First-principles data

rev-vdW-DF2 predicts that the band of the antisymmetric Hf-N stretch of N bonded to two C and Hf (mixed with the rock of CH3 bonded to N; symmetric N-C stretch of CH3 bonded to N; one mode per cell) at the reacting site after the step Zn-O-H* + Hf(NMe2)4 → Zn-O-Hf(NMe2)3* + HNMe2 (earlier: ZnMe2 binds at O-H and loses Me as CH4, then H2O replaces the grafted group's Me with OH, releasing CH4) on hydroxylated α-cristobalite SiO<sub>2</sub>(101) (single silanols, 4.9 OH/nm²) (cell covering 1.6 square nanometres) (remark: the product may have lower forms) has an average length of the stretching bonds of 2.031 angstrom. PBEsol predicts that the band of the antisymmetric Al-C stretch of CH3 bonded to Al (the lower in wavenumber of 2 such; 2 modes per cell) at the reacting site after the step O-SiMe3* + Al2Me6 → O-Al2Me5* + SiMe4 (earlier: SiMe3(NMe2) binds at O-H and loses NMe2 as HNMe2) on hydroxylated α-Al<sub>2</sub>O<sub>3</sub>(0001) (15.3 bridging OH/nm²) (cell covering 1.4 square nanometres) (remark: the product may have lower forms) has an average length of the stretching bonds of 2.008 angstrom. PBEsol gives the band of the Ga-O stretch of O bonded to Ga and Mo (mixed with the Mo-O stretch of O bonded to Ga and Mo; one mode per cell) at the reacting site before the step O-MoO2Cl* + H2O → O-MoO2(OH)* + HCl (earlier: MoO2Cl2 binds at O-H and loses Cl as HCl) on amorphous InGaZnO<sub>4</sub> surface model (OH coverage = 6.9 nm⁻²) (cell covering 1.2 square nanometres) (remark: one small patch, and a learned potential made the glass) an average length of the stretching bonds of 1.835 angstrom. PBEsol gives the band of the Si-H stretch of SiH bonded to three Si (one mode per cell) at the reacting site after the step SiH3Cl(g) → SiH2Cl* + H* (at neighbouring atoms of two dimers in one row (bare Si and bare Ge)) on Si(001)-2×1 surface without adsorbates (cell covering 2.4 square nanometres) (remark: the product may have lower forms) an average length of the stretching bonds of 1.508 angstrom. PBEsol predicts that the band of the C-C stretch of CH bonded to two C and Ru (mixed with the bend of CH bonded to two C and Ru; the 4th highest in wavenumber of 4 such; one mode per cell) at the reacting site after the step C5H5* → C5H4* + H* (earlier: Cp is adsorbed alone) on bare ruthenium (0001) substrate (cell covering 1.0 square nanometres) (remark: the product may have lower forms) has an average length of the stretching bonds of 1.480 angstrom. rev-vdW-DF2 predicts that the band of the symmetric C-H stretch of CH3 bonded to C (one mode per cell) at the reacting site before the step Et* + H* → C2H6 (earlier: C2H6 dissociates at a bond to H) on bare iridium (111) substrate (cell covering 1.0 square nanometres) has an average length of the stretching bonds of 1.107 angstrom. rev-vdW-DF2 predicts that the band of the Ru-C stretch of CH bonded to two C and Ru (mixed with the skeletal bend at CH bonded to two C and Ru; one mode per cell) at the reacting site after the step Ru(chd)(CO)3 → Ru(chd)(CO)2* + CO (chd = 1,3-cyclohexadiene) on β-Si<sub>3</sub>N<sub>4</sub>(0001) covered with NH<sub>2</sub> (6.0 nm⁻²) and NH (6.0 nm⁻²) (cell covering 1.5 square nanometres) (remark: the product may have lower forms) has an average length of the stretching bonds of 2.164 angstrom.